{"compound": "Q³ α-cristobalite SiO2(101) surface (4.9 SiOH nm⁻²)", "system": "band of the O-H stretch of weakly hydrogen-bonded OH bonded to Si (one mode per cell) at the reacting site before the step O-MoOCl3* + H2S → O-MoOCl2(SH)* + HCl (earlier: MoOCl4 binds at O-H and loses Cl as HCl), 1.6 nm² per periodic cell", "method": "r2SCAN+rVV10", "remark": "such values missed their lab check in r2SCAN+rVV10; rough for a hydrogen-bonded group", "band position with Morse anharmonic correction [cm^-1]": 3603}